## diffusion of the pair of substitutional S and a vacancy on Al sites along the coincidence interface of Al-terminated θ-CuAl2(001) with TiN(001), coincidence-site match of 1:4 surface cells, θ = 0°, TiN strain 0.3%, 0.3%
DFT (r2SCAN) results
remark: this method missed its lab check; an idealized interface
segregation energy from the same defect in bulk CuAl2 (negative if bound): -0.80 eV